Simulation summary

Compound, System, Functional, Remark, Result
"layered hexagonal AlN doped with 4.17 cat% B, held flat", "epitaxial constraint: wurtzite-phase (0001), biaxial strain 0%, single quasirandom configuration, Al46B2N48", r2SCAN+rVV10, -, effective CN of Al 3.5; average bond length of Al 1.818 Å; effective CN of B 3.0; average bond length of B 1.496 Å; effective CN of N 3.3; average bond length of N 1.785 Å
"tetragonal (P42/nmc) HfO2 with Al on 6.25% of the cation sites, Sc on 6.25% of the cation sites and compensating vacancies on 3.12% of the O sites", "stress-free, one quasi-random Hf28Al2Sc2O62 cell", r2SCAN+rVV10, "the tetragonal cell is distorted, and is tetragonal only on average", effective CN of Al 4.0; average bond length of Al 1.800 Å; effective CN of Hf 6.6; average bond length of Hf 2.127 Å; effective CN of Sc 6.1; average bond length of Sc 2.147 Å
wurtzite AlN with 16.7% Ga and 16.7% Lu on the cation sublattice, "cell and ions relaxed to zero stress, single Al32Ga8Lu8N48 SQS cell", r2SCAN+rVV10, -, effective CN of Al 4.0; average bond length of Al 1.905 Å; effective CN of Ga 4.0; average bond length of Ga 1.960 Å; effective CN of Lu 4.0; average bond length of Lu 2.145 Å
wurtzite Al0.75Sc0.25N with 4.17% Zn and 4.17% Zr on the cation sublattice, "cell and ions relaxed to zero stress, single Al32Sc12Zr2Zn2N48 SQS cell", r2SCAN+rVV10, -, effective CN of Al 4.0; average bond length of Al 1.903 Å; effective CN of Zr 4.0; average bond length of Zr 2.056 Å; effective CN of Sc 4.0; average bond length of Sc 2.078 Å
polar orthorhombic (Pca21) ZrO2 with Al on 12.5% of the cation sites and Ta on 12.5% of the cation sites, "stress-free, one quasi-random Zr24Al4Ta4O64 cell", r2SCAN+rVV10, -, effective CN of Al 5.4; average bond length of Al 1.929 Å; effective CN of Zr 6.3; average bond length of Zr 2.124 Å; effective CN of Ta 6.0; average bond length of Ta 2.013 Å
w-Al0.75Sc0.25N:Ga with Ga at 8.33% of cation sites, "(0001) film, in-plane biaxial strain -1%, a single quasi-random Al32Sc12Ga4N48 configuration", r2SCAN+rVV10, -, effective CN of Al 4.0; average bond length of Al 1.894 Å; effective CN of Ga 4.0; average bond length of Ga 1.949 Å; effective CN of Sc 4.0; average bond length of Sc 2.063 Å
"layered hexagonal phase of Al0.67Sc0.33N with germanium on 6.25% of the cation sites and a compensating cation-vacancy concentration of 2.08% of those sites, constrained to stay flat", "cell and ions relaxed to zero stress, single Al28Sc16Ge3N48 SQS cell", r2SCAN+rVV10, -, effective CN of Al 4.5; average bond length of Al 1.973 Å; effective CN of Sc 4.8; average bond length of Sc 2.106 Å; effective CN of Ge 4.1; average bond length of Ge 1.921 Å
"layered hexagonal Al0.75Sc0.25N doped with 8.33 cat% La, held flat", "epitaxial constraint: wurtzite-phase (0001), biaxial strain +2%, single quasirandom configuration, Al32Sc12La4N48", r2SCAN+rVV10, -, effective CN of Al 3.7; average bond length of Al 1.900 Å; effective CN of La 4.5; average bond length of La 2.296 Å; effective CN of Sc 4.3; average bond length of Sc 2.074 Å